First-principles data

When the reaction Hf(NMe2)4 → C8H23HfN4* + H* (by C-H scission; Hf(NMe2)4 = tetrakis(dimethylamido)hafnium) at a full inhibitor layer of benzaldehyde (bound by benzaldehyde → C7H5O* + ½ H2; 2.5 per nm²) on clean ruthenium (0001) surface (cell footprint 1.57 nm²) is calculated with r2SCAN+rVV10 (remark: the inhibitors move aside, over an unknown barrier), the partial charge of the reacting Ru atom at the transition state from Bader analysis is 0.04 e, the partial charge of the reacting C atom at the transition state from Bader analysis is 0.59 e and the partial charge of the reacting H atom at the transition state from Bader analysis is -0.14 e.